Calculated properties

compound, symmetry, system, functional, remark, result
AlHfS2, "R-3m, #166", lattice fixed to that of HfInS2, DFT (r2SCAN), "doubtful: a control may not isolate what it is meant to, or may not be quite as described", polycrystalline shear modulus in the Voigt-Reuss-Hill approximation 17.90 GPa; VRH Young's modulus 37.59 GPa; elastic constant C44 9.34 GPa
SnAg2BeS4, "I-42m, #121", -, DFT (PBEsol), -, polycrystalline shear modulus in the Voigt-Reuss-Hill approximation 22.29 GPa; VRH Young's modulus 60.47 GPa; elastic constant C11 82.59 GPa; elastic constant C12 60.62 GPa; elastic constant C13 61.15 GPa
Zn2GeVAs4, I-42m, -, MACE-MPA-0 (machine-learned potential), not the ground state, polycrystalline shear modulus in the Voigt-Reuss-Hill approximation 19.27 GPa; VRH Young's modulus 52.11 GPa; elastic constant C11 81.03 GPa; elastic constant C12 56.13 GPa; elastic constant C13 47.18 GPa; elastic constant C33 70.25 GPa
Zn3CdSe2Te2, "Pmm2, #25", -, PET-OMat-S+D3(BJ) (machine-learned potential), -, polycrystalline shear modulus in the Voigt-Reuss-Hill approximation 20.99 GPa; VRH Young's modulus 55.49 GPa; νH 0.321; longitudinal wave velocity of the polycrystalline aggregate 3.780 km/s; S-wave velocity of the polycrystalline material 1.939 km/s; Debye temperature (elastic) 216.0 K